According to HSE06, trigonal ScRu₃Sn₂(101̄0) in P3̄m1 (7.8 Å slab) has a work function of 3.95 eV. At the vdW-DF2 level, tetragonal ScZrIn(100) in I4mm (4.9 Å slab) shows a work function of 3.65 eV. At the PBEsol+SOC level, tetragonal Nd₂Fe₂O₃Se₂(100) in I4/mmm (3.9 Å slab) shows a work function of 4.45 eV. At the HSE06 level, tetragonal Ti₅TaIn₄(101) in P4/mmm (11.7 Å slab) shows a work function of 3.76 eV. At the PBEsol level, the (010) surface of PtNi3 in C2/m (6.5 Å film) shows a work function of 4.78 eV. At the r2SCAN level, orthorhombic Ce₂Ni₂Sn(010) in Immm (11.5 Å slab) (remark: doubtful) shows a work function of 3.94 eV. According to HSE06, a (0001) film of Au3Sb2 (about 8 Å thick, with Cu for the outermost Au) has a work function of 3.87 eV. At the r2SCAN level, a (11-20) film of YAu2In (about 9 Å thick (on the ordered crystal's own axes), with Pt for the outermost Au) shows a work function of 3.93 eV.